With r²SCAN, we obtain for ordered TiFe2Ge0.5Si0.5 (P4/mmm) an energy of formation of -0.41 eV/atom.
With r²SCAN, we obtain for the (111) surface of Co23B6 (Fm-3m) an adsorption energy of F by r2SCAN of -0.65 eV.
Calculations on a N atom occupying an O lattice site in delafossite AgAlO2 (R-3m) with r2SCAN, against HSE06's band edges yield a dopant acceptor level above the valence-band top of 1.18 eV and a defect's deepest level, from the nearer band edge of 1.18 eV.
Calculations on SrNiO3 (R-3m) with r2SCAN+U yield a theoretical least direct gap of 0.95 eV.
Calculations on RbTaMoSe2S2 (Pmm2) with HSE yield a theoretical least direct gap of 1.84 eV and a theoretical band gap with spin-orbit coupling of 1.59 eV.
With a learned potential, on slabs that it relaxed and DFT didn't, we obtain for Nb2VO3 (P4/mmm) a mean surface energy of the equilibrium shape, from slabs that a learned potential relaxed and DFT didn't of 2.14 J/m², a share of the equilibrium shape on its main form of face, from slabs that a learned potential relaxed and DFT didn't of 42 %, a flatness of the equilibrium shape, from slabs that a learned potential relaxed and DFT didn't of 1, an elongation of the equilibrium shape, from slabs that a learned potential relaxed and DFT didn't of 1.33 and a sphericity of the equilibrium shape, from slabs that a learned potential relaxed and DFT didn't of 0.92.
With r2SCAN+rVV10, we obtain for Mg2BN2Br (P-6m2) a net moment of 0.00 μB/atom.
Calculations on a neutral O monovacancy in Ga2VO4(AsO4) (Amm2) with r²SCAN yield a change of the net moment by a vacancy of 0.00 μB.